N at a subsurface interstitial site of the Al/Ni-terminated NiAl(110) surface, the most weakly bound atom of an adsorbed layer of 10.0 N atoms/nm² (7 per cell), with the others left on the surface, most stable site 2.15 to 4.3 Å deep | r2SCAN+rVV10 on rescaled rev-vdW-DF2 geometries (remark: the same calculation in rev-vdW-DF2 missed its lab check on pure metals; the layer reconstructs the surface, and other reconstructions may be lower; reference state: metastable, as a structure with a displaced host atom lies over 1 eV lower) | energy with respect to surface-adsorbed N 1.13 eV